DFT results

DFT (r2SCAN) gives Ga on As's site at the Ga core of the 90° Shockley partial in GaAs (F-43m) (Burgers vector 1/6⟨112⟩, line along ⟨110⟩, glide plane (111), core structure: glide set, with the double-period reconstruction, one defect per 16.0 Å of line) (remark: not checked against measurements) a transition level above the bulk valence band (+2/0, at the core) of 0.30 eV, a transition level above the bulk valence band (+1/0, in the bulk) of 0.05 eV, a transition level above the bulk valence band (0/-1, in the bulk) of 0.21 eV and a transition level above the bulk valence band (-1/-2, in the bulk) of 0.52 eV. DFT (r2SCAN) gives iron interstitial at the extrinsic Frank partial in silicon (Fd-3m) (Burgers vector 1/3⟨111⟩, line along ⟨110⟩, fault plane (111), core structure: 5/7 ring, with every atom fourfold, one defect per 15.4 Å of line) (remark: not checked against measurements; an electronic state is unsure) a transition level above the bulk valence band (+1/0, at the core) of 0.25 eV and a transition level above the bulk valence band (+1/0, in the bulk) of 0.15 eV.